DFT (r2SCAN) run on Ba4Nb0.25Ta1.75O9 (No. 176), chemically disordered alloy finished: mixing energy = -0.1 meV/atom, interaction parameter = -0.006 eV per shared site, density = 6.45 g/cm³, volume above Vegard's law = 0.0 %
DFT (r2SCAN) run on BaCO3 (Pmmn), neutral O vacancy, site 2b at 0.25 0.75 0.22, O-rich finished: unrelaxed formation energy = 5.07 eV, change of net moment = 0.0 μB